Formula & Symmetry & Case & experiment & Theory & Remark & Result \\
\hline
K3Sn2O3Br & P-3m1 & - & - & r²SCAN+rVV10 & - & formation energy -1.7 eV/atom \\
Co4HfPa3Sn4 & P-43m, No. 215 & - & - & r²SCAN & - & formation energy -0.4 eV/atom \\
Tl2TeO3 & P21/c & - & - & r²SCAN+rVV10 & - & density 8.15 g/cm³; energy above competing phases 14 meV/atom; cohesive energy 3.63 eV/atom \\
Cl3H2Li & C2/c, No. 15 & - & - & time-dependent LDA & - & main peak of electron energy loss by TDDFT 20.8 eV \\
antimony sulfide & Pnma, No. 62 & - & Sb2S3 (stibnite, Pnma): band gap 1.72 eV & HSE & - & computed least direct gap 1.82 eV; computed band gap with spin-orbit coupling 1.69 eV \\
Li2Pb2Te3 & R-3m, No. 166 & - & - & r²SCAN & without LO-TO splitting & highest zone-center phonon 283 cm-1 \\
ordered LiSn0.5Ge0.5O2 & Cm, No. 8 & - & - & r²SCAN & - & magnetic moment 0.0 μB/atom \\
Mg6N2PSb & R32, No. 155 & - & - & r²SCAN & - & volume 15 Å³/atom \\
AgCsMoS4 & I-4, No. 82 & - & - & DD-r²SCANH with spin-orbit coupling & - & computed band gap 2.8 eV \\
LaRu & Pnma, No. 62 & - & - & r²SCAN, from the Fermi surface & - & mean plasma frequency 1.64 eV \\
TiNiSi-type GePtTi & - & - & - & r²SCAN & - & magnetic moment 0.0 μB/atom \\
Ta3Sn & Pm-3n & - & superconducting temperature 8.35 K (A15, highly ordered) & isotropic Eliashberg theory in r²SCAN & - & superconducting temperature by isotropic Eliashberg theory 20.0 K \\
Ba3O9Sb2Y & Immm, No. 71 & gap: G0W0, wavelength: 285, thickness: 500 & - & G0W0@r²SCAN & - & computed band gap by G0W0 to which the spectrum is moved 3.44 eV; computed band gap by G0W0 3.44 eV \\
silver(II,III) oxide & P21/c, No. 14 & - & - & r²SCAN & - & density 7.04 g/cm³; energy above competing phases 45 meV/atom; cohesive energy 2.95 eV/atom; states at Fermi level 0.38 per eV per atom \\
Li3In & Fm-3m & - & - & r²SCAN & - & mean linear thermal expansion at 300 K in the full quasi-harmonic approximation by r2SCAN 39.0 10⁻⁶/K; share of the positive part of the expansion at 300 K that modes with a negative Grüneisen parameter cancel, by r2SCAN 0.0 % \\
BeC2Li2N4 & P42/nnm, No. 134 & - & - & HSE & - & magnetic moment 0.0 μB/atom \\
calcium tetraborate & Pmn21, No. 31 & - & - & at 0 K, r²SCAN & - & largest clamped Pockels coefficient r 1.25 pm/V; clamped n³r in the best direction 6.6 pm/V; largest clamped n³r over the permittivity along the field 0.64 pm/V \\
CuH3Ta2 & P4/nmm, No. 129 & - & - & r²SCAN & - & density 12.93 g/cm³; energy above competing phases 96 meV/atom; cohesive energy 4.52 eV/atom; states at Fermi level 0.35 per eV per atom \\
PdPt2Ta & Pmmn, No. 59 & - & - & r²SCAN & - & density 18.24 g/cm³; energy above competing phases -34 meV/atom; cohesive energy 6.55 eV/atom; states at Fermi level 0.41 per eV per atom \\
Ga5O12Pr3 & Ia-3d, No. 230 & - & - & the free ion's multiplets & - & free f ion's effective moment at 300 K 3.6 μB \\
BiO8P2Sm & P21, No. 4 & - & - & HSE & 4f levels left out & computed band gap 6.0 eV \\
Li2Zr(CN2)3 & R-3c & - & - & r²SCAN+D4 & - & magnetic moment 0.0 μB/atom \\
B4Cs2O7 & Fdd2, No. 43 & - & - & a fit to the RPA's screening (on r²SCAN's bands) & - & inverse range of the screening 1.36 Å⁻¹ \\
B2BaSe6 & Cmce, No. 64 & - & - & r²SCAN+rVV10 & - & lowest optical vibration at Γ 17 cm⁻¹; highest vibration at Γ, with the longitudinal shift 654 cm⁻¹ \\